We ran r2SCAN + spin-orbit coupling on tetragonal KMgCl<sub>2</sub>F [P4/mmm] and found that its spin-splitting energy ΔE (VB) is 0.00 meV, its valence-band spin-splitting coefficient α is 0.00 eV Å, its conduction-band spin splitting Δ<sub>c</sub> is 0.00 meV and its spin-splitting parameter α of the conduction band is 0.00 eV Å.

When hexagonal Al<sub>4</sub>SiC<sub>4</sub> [P6<sub>3</sub>mc] is calculated with r2SCAN + spin-orbit coupling, the spin-splitting energy ΔE (VB) is 0.00 meV and the conduction-band spin splitting Δ<sub>c</sub> is 0.00 meV.

We ran r2SCAN + spin-orbit coupling on Ti2ON2 [P1] and found that its spin-splitting energy ΔE (VB) is 0.00 meV and its conduction-band spin splitting Δ<sub>c</sub> is 0.00 meV.

When orthorhombic CaYAl<sub>3</sub>O<sub>7</sub> [Cmm2] is calculated with r2SCAN + spin-orbit coupling, the spin-splitting energy ΔE (VB) is 0.00 meV and the conduction-band spin splitting Δ<sub>c</sub> is 0.00 meV.

We ran r2SCAN + spin-orbit coupling on monoclinic ZnN<sub>4</sub>H<sub>8</sub>Te [P2<sub>1</sub>] and found that its spin-splitting energy ΔE (VB) is 65 meV, its valence-band spin-splitting coefficient α is 0.21 eV Å and its conduction-band spin splitting Δ<sub>c</sub> is 0.00 meV.

We ran r2SCAN + spin-orbit coupling on trigonal LaZrSbO<sub>6</sub> [P-31c] and found that its spin-splitting energy ΔE (VB) is 0.00 meV, its valence-band spin-splitting coefficient α is 0.00 eV Å, its conduction-band spin splitting Δ<sub>c</sub> is 0.00 meV and its spin-splitting parameter α of the conduction band is 0.00 eV Å.

We ran r2SCAN + spin-orbit coupling on trigonal SrSbAsO<sub>6</sub> [P312] and found that its spin-splitting energy ΔE (VB) is 5 meV and its conduction-band spin splitting Δ<sub>c</sub> is 0.00 meV.

We ran r2SCAN + spin-orbit coupling on tetragonal Rb<sub>3</sub>Hg<sub>2</sub>Cl<sub>7</sub> [I4/mmm] and found that its spin-splitting energy ΔE (VB) is 0.00 meV, its valence-band spin-splitting coefficient α is 0.00 eV Å, its conduction-band spin splitting Δ<sub>c</sub> is 0.00 meV and its spin-splitting parameter α of the conduction band is 0.00 eV Å.